Simulation summary

3C-SiC:Ga ([Ga] = 10^18.05 cm⁻³, growth temperature 1400 °C, anion share 1)
functional: our DFT code (r2SCAN)
remark: an upper limit
log10 of the compensating charge concentration in cm⁻³: 12

NC–Si–Si(NH)–CH3 dimers
functional: VASP (PBE, half hole)
Si 2p XPS shift of the right-hand atom: 0.47 eV

tetragonal CeNiSi (space group I41md, tetragonal), (112) facet
functional: RPBE
N adsorption energy (RPBE): -1.23 eV

CsPd3Pb5 (space group P6/mmm)
functional: r2SCAN+rVV10
V/N: 28.0 A^3/atom

Cu: the Cu(100) surface with 1 Cu, 1 O and 1 H added, structure a83d78
functional: our DFT code (PBEsol)
E_rel (start = 0): -0.90 eV

rhombohedral TlBiTe2 (space group R-3m, rhombohedral)
functional: r2SCAN meta-GGA
calculated min. direct gap: 0.66 eV

cubic Tl2Ba2S3 (space group I213, cubic)
functional: r2SCAN meta-GGA
calculated min. direct gap: 1.93 eV

La2Pd2Cd (space group P4/mbm)
functional: r2SCAN meta-GGA
net magnetization: 0.00 Bohr magnetons per atom